{"formula": "In2SSe2", "sg": "C2/m, monoclinic", "case": "two-dimensional structure, 1 ML", "xc": "HISS", "calculated band gap [eV]": 2.76}
{"formula": "(0001)-oriented Rh2Pd surface", "sg": "P-3m1, trigonal", "case": "d_slab = 6.6 Å", "xc": "HSE", "calculated band gap [eV]": 0.00}